First-principles data

Calculations on a free-standing ZrO₂ slab (parent phase: monoclinic P21/c, orientation: (-101), cation layers: 8) (with 3 NH3 taken up on each face per 35 Å² cell) with r²SCAN+rVV10 (remark: not checked against measurements; some molecules are loosely bound and turn easily; sensitive to the arrangement of H) yield a mean net atomic charge from Bader analysis for oxygen bonded to 3 cations at the surface with the higher vacuum energy level of -1.32 e, an avg. bond length of OH bound to 1 cation (higher-E_vac face) of 2.05 Å and a mean net charge per OH from Bader analysis (bound to 1 cation, higher-vacuum-level face) of -0.71 e.

Calculations on a free-standing HfO₂ slab (parent phase: monoclinic P21/c, orientation: (-101), cation layers: 8) (with 3 NH3 taken up on each face per 35 Å² cell) with r²SCAN+rVV10 (remark: not checked against measurements; some molecules are loosely bound and turn easily; sensitive to the arrangement of H) yield a mean net atomic charge from Bader analysis for oxygen bonded to 3 cations at the surface with the higher vacuum energy level of -1.31 e, an avg. bond length of OH bound to 1 cation (higher-E_vac face) of 2.09 Å and a mean net charge per OH from Bader analysis (bound to 1 cation, higher-vacuum-level face) of -0.70 e.